First-principles data

Sr2Sn (Fm-3m), temperature: 300, doping: 20 | a relaxation time of 10 fs in r2SCAN with spin-orbit coupling | doping-optimized n-type power factor at 300 K for a 10 fs scattering time 9.1 μW/(cm K²) | peak thermoelectric power factor (PF) for holes at 300 K with a constant relaxation time of 10 fs 17.2 μW/(cm K²)